Computed values

* BiMoN3 [C2/c]: DSH onset of strong absorption (10 per μm) 2.163 eV, reflectance at 589 nm 33.49 %, refractive index at 589 nm 3.703, extinction coefficient at 589 nm 0.392, refractive index at 193 nm 2.112, extinction coefficient at 193 nm 1.848
* FeOsIn6 [Pmn2_1]: TM onset of strong absorption (10 per μm) 0.788 eV, reflectance at 589 nm 50.82 %, refractive index at 589 nm 5.021, extinction coefficient at 589 nm 2.141, refractive index at 193 nm 0.699, extinction coefficient at 193 nm 2.377
* FeSi-type OsSi [P213]: evGW0@PBEsol onset of strong absorption (10 per μm) 1.387 eV, reflectance at 589 nm 44.36 %, refractive index at 589 nm 4.774, extinction coefficient at 589 nm 0.991, refractive index at 193 nm 3.452, extinction coefficient at 193 nm 2.020
* Mg2AsSb3 [Cmc21]: TASK onset of strong absorption (10 per μm) 1.110 eV, reflectance at 589 nm 26.35 %, refractive index at 589 nm 2.647, extinction coefficient at 589 nm 1.037, refractive index at 193 nm 1.775, extinction coefficient at 193 nm 2.099
* Sn4Ge6S2Te7Se [Pm]: MVS onset of strong absorption (10 per μm) 0.931 eV, reflectance at 589 nm 61.87 %, refractive index at 589 nm 4.798, extinction coefficient at 589 nm 4.088, refractive index at 193 nm 1.310, extinction coefficient at 193 nm 2.101
* AgLiCdSiSe4 [I-4]: PBEsol onset of strong absorption (10 per μm) 2.306 eV, reflectance at 589 nm 27.08 %, refractive index at 589 nm 3.143, extinction coefficient at 589 nm 0.280, refractive index at 193 nm 2.214, extinction coefficient at 193 nm 1.812
* MgZnCdS2Se [Cc]: mTASK onset of strong absorption (10 per μm) 4.946 eV, reflectance at 589 nm 12.11 %, refractive index at 589 nm 2.067, extinction coefficient at 589 nm 0.000, refractive index at 193 nm 2.485, extinction coefficient at 193 nm 0.966
* Cu2SiSeTe2 [Cmc2_1]: M06-SX onset of strong absorption (10 per μm) 1.828 eV, reflectance at 589 nm 36.99 %, refractive index at 589 nm 3.643, extinction coefficient at 589 nm 1.253, refractive index at 193 nm 2.190, extinction coefficient at 193 nm 1.725
* FeOs3In12 [Amm2]: TM onset of strong absorption (10 per μm) 0.899 eV, reflectance at 589 nm 48.70 %, refractive index at 589 nm 4.888, extinction coefficient at 589 nm 1.856, refractive index at 193 nm 0.800, extinction coefficient at 193 nm 2.449
* Si [P4_32_12]: SCAN0 onset of strong absorption (10 per μm) 3.241 eV, reflectance at 589 nm 38.26 %, refractive index at 589 nm 4.243, extinction coefficient at 589 nm 0.000, refractive index at 193 nm 1.425, extinction coefficient at 193 nm 3.600 [expt.: Si (Fd-3m): refractive index = 3.5 (typical value)]
* Lu4ZrTi3O14 [R-3m]: HSE06 onset of strong absorption (10 per μm) 4.722 eV, reflectance at 589 nm 14.11 %, refractive index at 589 nm 2.203, extinction coefficient at 589 nm 0.000, refractive index at 193 nm 2.132, extinction coefficient at 193 nm 0.822
* CsHg2TlSe4 [I222]: CAM-B3LYP onset of strong absorption (10 per μm) 5.121 eV, reflectance at 589 nm 13.34 %, refractive index at 589 nm 2.151, extinction coefficient at 589 nm 0.000, refractive index at 193 nm 2.725, extinction coefficient at 193 nm 1.380
* β-GaN: PBEsol onset of strong absorption (10 per μm) 3.506 eV, reflectance at 589 nm 19.00 %, refractive index at 589 nm 2.523, extinction coefficient at 589 nm 0.219, refractive index at 193 nm 2.837, extinction coefficient at 193 nm 1.335 [expt.: refractive index = 2.34 (zincblende, low-frequency value)]
* Li5CuO4 [C2/m]: mBJ onset of strong absorption (10 per μm) 2.694 eV, reflectance at 589 nm 12.98 %, refractive index at 589 nm 2.126, extinction coefficient at 589 nm 0.000, refractive index at 193 nm 1.385, extinction coefficient at 193 nm 0.034
* YAgZrS4 [Imma]: r2SCAN onset of strong absorption (10 per μm) 2.402 eV, reflectance at 589 nm 28.40 %, refractive index at 589 nm 3.266, extinction coefficient at 589 nm 0.215, refractive index at 193 nm 2.181, extinction coefficient at 193 nm 1.609
* Ba2Sr2SnS5 [Cm]: SCAN onset of strong absorption (10 per μm) 1.840 eV, refractive index at 589 nm 1.655, refractive index at 193 nm 1.981, extinction coefficient at 193 nm 1.307
* IrRhP4 [Pc]: evGW0@r2SCAN onset of strong absorption (10 per μm) 2.075 eV, reflectance at 589 nm 43.38 %, refractive index at 589 nm 4.798, extinction coefficient at 589 nm 0.528, refractive index at 193 nm 2.130, extinction coefficient at 193 nm 2.582
* Cs2Na4CuAgO4 [Cmmm]: MS1 onset of strong absorption (10 per μm) 3.459 eV, reflectance at 589 nm 12.81 %, refractive index at 589 nm 2.115, extinction coefficient at 589 nm 0.000, refractive index at 193 nm 1.260, extinction coefficient at 193 nm 1.301
* BeS [P42/mnm]: MVS onset of strong absorption (10 per μm) 6.221 eV, reflectance at 589 nm 14.81 %, refractive index at 589 nm 2.251, extinction coefficient at 589 nm 0.000, refractive index at 193 nm 3.593, extinction coefficient at 193 nm 0.299
* Mg2AlGa3Ge2N8 [Cm]: HSE06 onset of strong absorption (10 per μm) 4.506 eV, reflectance at 589 nm 15.15 %, refractive index at 589 nm 2.273, extinction coefficient at 589 nm 0.057, refractive index at 193 nm 2.628, extinction coefficient at 193 nm 0.473
* K3NaH4S4 [P1]: evGW0@r2SCAN onset of strong absorption (10 per μm) 7.075 eV, reflectance at 589 nm 4.218 %, refractive index at 589 nm 1.517, extinction coefficient at 589 nm 0.000, refractive index at 193 nm 1.777, extinction coefficient at 193 nm 0.126
* Y2LuScS6 [C2/m]: PBEsol onset of strong absorption (10 per μm) 2.495 eV, reflectance at 589 nm 29.21 %, refractive index at 589 nm 3.324, extinction coefficient at 589 nm 0.294, refractive index at 193 nm 1.889, extinction coefficient at 193 nm 2.068
* Ba4Sr4CuAg3Sb4 [P-43m]: revPBE0 onset of strong absorption (10 per μm) 1.464 eV, reflectance at 589 nm 78.15 %, refractive index at 589 nm 1.006, extinction coefficient at 589 nm 3.794, refractive index at 193 nm 1.339, extinction coefficient at 193 nm 2.029
* Cu3PS4 [I-42m], As substituting for P, 1 in 4: r2SCAN onset of strong absorption (10 per μm) 1.846 eV, reflectance at 589 nm 31.20 %, refractive index at 589 nm 3.269, extinction coefficient at 589 nm 0.883, refractive index at 193 nm 2.221, extinction coefficient at 193 nm 1.336